amorphous SiO₂ with 4.1 OH per 100 Å² of surface, reaction O-H* + MoO2Cl2 → O-MoO2Cl* + HCl at a full inhibitor layer of butanoic acid (bound by nPrCOOH + OH* → C4H7O2* + H2O; 3.4 per nm²), less one molecule per cell,, cell footprint 1.45 nm² by r2SCAN+rVV10 (remark: one patch of a glass that a learned potential made; the slab has a lower form) → Bader charge of the reacting O atom at the transition state -1.43 e, Bader charge of the reacting H atom at the transition state 0.49 e, Bader charge of the reacting Mo atom at the transition state 2.63 e, Bader charge of the reacting Cl atom at the transition state -0.53 e
amorphous Al₂O₃ with 7.2 OH per 100 Å² of surface, reaction O-H* + SiHCl3 → O-SiHCl2* + HCl, cell footprint 1.11 nm² by r2SCAN+rVV10 (remark: one patch of a glass that a learned potential made; other bonds change too; the slab has a lower form) → Bader charge of the reacting O atom at the transition state -1.55 e, Bader charge of the reacting H atom at the transition state 0.64 e, Bader charge of the reacting Si atom at the transition state 2.99 e, Bader charge of the reacting Cl atom at the transition state -0.75 e
monoclinic ZrO₂(-111), hydroxylated (4.5 bridging OH per nm²), reaction Zr(NMe2)4 → Zr(NMe2)3* + NMe2* (with further changes of bonds; Zr(NMe2)4 = tetrakis(dimethylamido)zirconium), cell footprint 1.33 nm² by r2SCAN+rVV10 → Bader charge of the reacting O atom at the transition state -1.29 e, Bader charge of the reacting N atom at the transition state -1.21 e
amorphous Ta₂O₅ with 4.7 OH per 100 Å² of surface, reaction C4H9S* → C4H8 + S* + H* at a full inhibitor layer of butanethiol (bound by BuSH + OH* → C4H9S* + H2O; 3.1 per nm²), cell footprint 1.27 nm² by r2SCAN+rVV10 (remark: one patch of a glass that a learned potential made; the slab has a lower form) → Bader charge of the reacting O atom at the transition state -1.21 e, Bader charge of the reacting S atom at the transition state -0.80 e, Bader charge of the reacting H atom at the transition state 0.43 e
amorphous HfO₂ with 6.7 OH per 100 Å² of surface, reaction Hf(NEtMe)4 → HfC12H32N4(H)* (in which the surface's O-H bond parts, with what it took from the surface in brackets; Hf(NEtMe)4 = tetrakis(ethylmethylamido)hafnium) at a full inhibitor layer of bis(dimethylamino)dimethylsilane (bound by SiMe2(NMe2)2 + H* → SiC4H12N* + C2H7N; 1.7 per nm²), less one molecule per cell,, cell footprint 1.19 nm² by r2SCAN+rVV10 (remark: one patch of a glass that a learned potential made) → Bader charge of the reacting O atom at the transition state -1.33 e, Bader charge of the reacting H atom at the transition state 0.57 e, Bader charge of the reacting Hf atom at the transition state 2.39 e, Bader charge of the reacting N atom at the transition state -1.23 e
GaN(0001), with OH on three in four of the top Ga atoms and H2O on the rest, reaction O-H* + SiMe3(NMe2) → O-SiMe3* + HNMe2 (first ligand exchange), cell cross-section 1.05 nm² parallel to the surface by r2SCAN+rVV10 (remark: the polar slab has an unscreened field) → Bader charge of the reacting O atom at the transition state -1.40 e, Bader charge of the reacting H atom at the transition state 0.45 e, Bader charge of the reacting Si atom at the transition state 2.98 e, Bader charge of the reacting N atom at the transition state -1.27 e
amorphous MoO₃ with 4.1 × 10¹⁴ OH/cm² (model of Mo native oxide), reaction SiMe3(NMe2) → SiMe3* + NMe2* (SiMe3(NMe2) = (dimethylamino)trimethylsilane), cell footprint 1.46 nm² by r2SCAN+rVV10 (remark: one patch of a glass that a learned potential made) → Bader charge of the reacting O atom at the transition state -1.12 e, Bader charge of the reacting Mo atom at the transition state 2.72 e, Bader charge of the reacting Si atom at the transition state 2.99 e, Bader charge of the reacting N atom at the transition state -1.23 e
pristine Mo(110), reaction MoO2(acac)2 → MoO(acac)2* + O* (MoO2(acac)2 = bis(acetylacetonato)dioxomolybdenum) at a full inhibitor layer of acetic acid (bound by AcOH → C2H3O* + O* + ½ H2; 3.9 per nm²), cell footprint 1.54 nm² by r2SCAN+rVV10 → Bader charge of the reacting O atom at the transition state -1.12 e
amorphous TiO2 with 4.1 OH per nm², reaction O-H* + RuCpEt(CO)2 → O-RuEt(CO)2* + CpH (RuCpEt(CO)2 = dicarbonyl(cyclopentadienyl)(ethyl)ruthenium), 1.46 nm² cell by r2SCAN+rVV10 (remark: one patch of a glass that a learned potential made) → Bader charge of the reacting O atom at the transition state -1.10 e, Bader charge of the reacting H atom at the transition state 0.40 e, Bader charge of the reacting Ru atom at the transition state 0.98 e
native-oxide model for ruthenium consisting of a disordered RuO₂ layer on Ru(0001) with 3.8 OH per square nanometre, reaction O-[C3H9Si]* + MoCl5 → O-MoCl4* + [C3H9Si]Cl at a full inhibitor layer of (dimethylamino)trimethylsilane (bound by SiMe3(NMe2) + H* → SiC3H9* + C2H7N; 2.5 per nm²), less one molecule per cell,, cell footprint 1.57 nm² by r2SCAN+rVV10 (remark: a surface atom is drawn up, over an unknown barrier; an unconfirmed saddle; one patch of a glass that a learned potential made; other bonds change too) → Bader charge of the reacting O atom at the transition state -1.00 e, Bader charge of the reacting Si atom at the transition state 2.88 e, Bader charge of the reacting Mo atom at the transition state 2.06 e, Bader charge of the reacting Cl atom at the transition state -0.63 e